Compound	Space group	Case	Theory	Remark	Result
CH2NC adsorbed on Si-terminated CoSi2(111)	-	-	rev-vdW-DF2	-	net atoms-in-molecules (AIM) charge of the adsorbate -1.28 e; work-function difference between the surface with and without the adsorbate, one adsorbate per 1.12 nm² -0.13 eV; largest harmonic frequency of the adsorbed species 3016 cm^-1
bare TiN(100)	-	C atom (bonded to 3 H and N; one of 2 alike) of intact adsorbed SiMe3(NMe2), coverage 0.86 per nm²	RPBE ΔSCF on r2SCAN+rVV10 geometries	its lab check passed, but had no case like this; the hole is probably overscreened in this small cell	C 1s XPS peak position on a Fermi-referenced binding-energy scale calibrated with one measured line 286.94 eV
amorphous InGaZnO$_{4}$ quenched at 3 K/ps	-	In atom (bonded to 5 O; 3.83 Å from the defect) at an O vacancy holding one H (charge +1; as H on metal; the missing O was bonded to 3 Ga; nearest metals Ga at 1.6 Å, Ga at 2.1 Å, Ga at 2.7 Å, Ga at 2.8 Å and In at 3.3 Å)	HSE06 on r2SCAN geometries	such values missed their lab check, which had only other elements; a learned potential made the glass; includes a lasting rearrangement of the glass	¹¹⁵In NQCC (C_Q) -317 MHz
previously adsorbate-free (110) face of InP loaded with 2.0 HBr per square nanometer	-	cell area 1.47 nm²	r2SCAN+rVV10	from a provisional projection	bond-averaged H-P ICOHP for added H atoms with P coordination number 1 -6.49 eV; ICOBI-derived mean bond order of H–P bonds formed by added H having 1 P in the first coordination shell 0.95
gaseous ZnMe2(NCMe)	-	NCMe: acetonitrile	PBE0-D3(BJ)	-	Zn-C bond length (central atom to ligand) 1.934 Å; Zn-N bond length (central atom to ligand) 2.612 Å; IAO atomic charge at the Zn centre 1.21 e; q(Zn) of the central atom from Bader analysis 0.86 e
lone Ir atom on free-standing graphene with a single C vacancy, strained by +6% biaxially	-	-	HSE06+rVV10 on r2SCAN+rVV10 geometries	the same calculation in r2SCAN+rVV10 missed its lab check	depth of the deepest binding site below the free-atom energy (positive if bound) 10.59 eV; energy at the top of the pass-through barrier, relative to the atom far from the sheet -9.38 eV; energy of the most strongly bound site measured from the adatom state on the pristine sheet -8.82 eV; energy change from an adatom on the pristine sheet to the transition state for crossing the sheet -7.62 eV
gaseous MoCl3(PMe3)2	-	name: trichlorobis(trimethylphosphine)molybdenum	ωB97M-V without VV10//ωB97X-D3(BJ)	-	μ 8.36 D
a 3-atom Cu cluster on Si(111), with one H on each top Si atom	-	lowest form found, unreacted with the surface	GGA-PBEsol	the same calculation in r2SCAN+rVV10 missed its lab check; an atom lies within the surface; includes the cost of raising sunken adatoms to the surface; rests on an intact structure that is metastable against reacting with the surface	E$_{b}$ = [n E$_{adatom}$/slab − E$_{cluster}$/slab − (n − 1) E$_{slab}$]/n -0.08 eV; single-atom removal energy, referenced to an isolated adatom on the surface 0.54 eV
L12 Al3Sc	Pm-3m	Al on Sc's site	GGA-PBEsol	not checked against measurements	isotropic elastic dipole (positive for lattice expansion) 0.4 eV
interstitial O in a stack of amorphous Al2O3 between Ru(0001) electrodes	-	3.5 Å inside the electrode from interface 1, 10.5×10¹³ per cm²	LAK	one site in one model	Q$_{Bader}$(O) -1.02 e
β-Si3N4(0001) with 6.0 F and 6.0 NH per nm²	-	etch step (*N)SiF3 + CHF3(g) → *N(CHF2) + SiF4(g) (CHF3 breaking the last Si-N back bond; once the site has reacted with 2 HF), 1.50 nm² cell	RPBE//r2SCAN+rVV10	not checked against measurements	E$_{ads}$ of the reactant prior to reaction (more negative = stronger binding) 0.11 eV; net reaction energy including product desorption, relative to the separated reactants -0.53 eV; ΔE$_{rxn}$ (separated reactants → separated products, most favourable site found) -0.73 eV; final-state energy before desorption, relative to the separated reactants -0.33 eV
m-HfO$_{2}$($\bar{1}$11) surface with mixed hydroxylation, 2.3 bridging and 2.3 terminal OH per nm²	-	reaction O-H* + SiMe3(OMe) → O-SiMe3* + MeOH (first ligand exchange), surface supercell of 1.31 nm²	ωB97M-V//r2SCAN+rVV10	not checked against measurements	adsorption energy before reaction, E(adsorbed) − E(separated) -1.46 eV; overall reaction energy, from separated reactants to separated products -0.07 eV; reaction energy ΔE, separated reactants → separated products, at the most favorable site found -0.64 eV; product-complex energy relative to the separated reactants (products adsorbed, not yet desorbed) -1.23 eV; desorption energy of the gaseous product 1.16 eV
RuHCl$_{2}$⁻ formation by electron attachment to gas-phase RuHCl$_{3}$ with loss of a neutral chlorine atom	-	-	B2GP-PLYP-D3(BJ)//ωB97X-D3(BJ)	not checked against measurements; a ground state's spin is unsure	thermodynamic threshold (T = 0 K) 0.08 eV
CHCHCHCHC adsorbed on the Ru (10$\bar{1}$5) facet	-	-	rev-vdW-DF2	this method missed its lab check	ΔE$_{f}$ [CH$_{4}$(g)/H$_{2}$(g) reference] 3.48 eV
Ni2Ge	P63/mmc	r2SCAN structure	r2SCAN + Boltzmann transport with a constant mean free path	this method missed its lab check; the lattice has imaginary phonons at 295 K in one or more functionals	weak-field ordinary Hall coefficient at 295 K with the magnetic field along the a axis 0.569 ×10⁻¹⁰ m³/C; low-field ordinary R$_{H}$ (295 K, H ∥ c) 0.901 ×10⁻¹⁰ m³/C; ordinary R$_{H}$ at 295 K (low-field limit, directional average, negative if electron-like) 0.680 ×10⁻¹⁰ m³/C
wurtzite AlN with Sc on 16.7% of the cation sites	-	(0001) film at -2% biaxial strain, one quasi-random Al40Sc8N48 cell, uniform polarization reversal through the layered hexagonal structure	LDA	not checked against measurements	ferroelectric switching barrier 455.5 meV per formula unit; end-point energy difference of the switching path (final minus initial) at fixed dopant arrangement 1.2 meV per formula unit